Simulation summary

We ran r²SCAN+rVV10 on O5SeY2 [Pnma] and found that its density is 4.76 g/cm³, its energy above competing phases is 15 meV/atom and its cohesive energy is 6.04 eV/atom.
We ran r2SCAN meta-GGA on the (1 0 1) facet of copper diselenide (CuSe2) [Pnnm] and found that its work function is 5.2 eV.
We ran r2SCAN meta-GGA on the (10-12) surface of TiCuSn [P63mc] and found that its surface energy is 1.3 J/m2.
When RbI (Fm-3m) is measured, the density is 3.55 g/cm³ (NaCl type) and the cohesive energy is 125.5 kcal/mol (298 K). We ran r²SCAN+rVV10 on rock-salt rubidium iodide and found that its density is 3.62 g/cm³, its energy above competing phases is -283 meV/atom and its cohesive energy is 2.85 eV/atom.
We ran r2SCAN meta-GGA on Ag2SbTeO7 [Imma] and found that its formation energy is -0.9 eV/atom.
We ran r2SCAN meta-GGA on MgMoO3 [P-1] and found that its bulk modulus is 181 GPa.
When Si: silicon with 3 B added and 4 Si removed, in charge state −2, structure 44e415 is calculated with r2SCAN meta-GGA, the energy from the start is -2.83 eV.
We ran r²SCAN+rVV10 on lead diselenide (PbSe2) [I4/mcm] and found that its density is 7.56 g/cm³, its energy above competing phases is 31 meV/atom, its cohesive energy is 3.25 eV/atom and its states at Fermi level is 0.01 per eV per atom.